First-principles data

rhombohedral Sb by PBEsol → length of lattice vector a 4.327 Å, lattice parameter c 11.05 Å, density 6.770 g/cm^3, average nearest-neighbor distance ⟨d_NN⟩ 2.931 Å, minimum pair distance r_min around Sb sites 2.931 Å [observed: a = 4.3, c = 11.24 Å (A7, hexagonal axes), density = 6.69 g/cm³ (grey)]
PbSiGe2 (space group P-4m2, #115), +0.5% axial strain in the [110] direction by PBEsol → strain-induced change in total energy 0.130 meV/atom, stress along the uniaxial loading direction (positive for tension) 0.307 GPa
Li2TaNbO6 (space group R3), at 5 GPa by PBE → direction-averaged hole mass m_h (harmonic mean) 1.728 m_e
LuScO2Cl2 (space group P4mm) by PBE+D3(BJ) → static dielectric constant 38.7
OsRuAs4 (space group P2/m, #10) by PBE (remark: without LO-TO splitting) → ω_max(Γ) 302 cm-1
ordered In0.5Al0.5P0.5As0.5 (space group R3m, #160) by HSE06@PBE → theoretical smallest direct gap 1.973 eV
A-type Lu2O3 (space group P-3m1, #164), ε = +1.6% along [0001], all other strain components zero by PBE → stress along the uniaxial loading direction (positive for tension) 3.012 GPa
AlB2-type HoB2, +1% (0001) biaxial strain by PBE → average Fermi velocity 2.675 10⁵ m/s, maximum local spin moment 3.783 Bohr magnetons, strain-induced change in total energy 2.655 meV/atom, mean biaxial stress (tension positive) 3.568 GPa
Sb2SiO5 (space group Cmc21) by PBEsol (remark: doubtful: it includes the strain energy of another functional's geometry) → ΔH_f -1.86 eV/atom
Mo5Ge3 (space group I4/mcm, #140), -0.8% (001) biaxial strain by r²SCAN → theoretical band gap 0.00 eV [observed: unstrained Mo5Ge3 (I4/mcm): band gap = 0 eV (metallic, no gap)]
TiGeSi2O8 (space group Immm, #71), -2% (100) biaxial strain by HSE06 → theoretical band gap 3.42 eV
HfZr2TiO8 (space group C222), -0.8% uniaxial strain along [001] by r²SCAN (remark: without LO-TO splitting) → ω_max(Γ) 823 cm-1
TaCu (space group P4/mmm, #123) by PBEsol → D(E) averaged from about 0.2 eV below to about 0.2 eV above E_F 0.845 states/eV per atom, average Fermi velocity 5.252 10⁵ m/s, polycrystalline shear modulus in the Voigt-Reuss-Hill approximation 62.26 GPa, aggregate Young's modulus Y (VRH) 168.9 GPa, elastic constant C11 270.9 GPa, elastic constant C12 169.9 GPa
As4Sb2STe8 (space group C2/m, #12) by r²SCAN → theoretical smallest direct gap 0.438 eV
ordered Na0.5Li0.5Ta0.5Nb0.5O3 (space group R3, #146), +0.75% (0001) biaxial strain by HSE06@PBE → theoretical band gap 5.02 eV
BeHgZn2S4 (space group P3m1) by PBE → elastic constant C13 41.20 GPa, elastic constant C33 149.9 GPa, elastic constant C44 26.44 GPa, ν (Hill average) 0.308, longitudinal sound velocity v_l (polycrystalline) 4.664 km s⁻¹, transverse elastic wave velocity in the polycrystal 2.455 km s⁻¹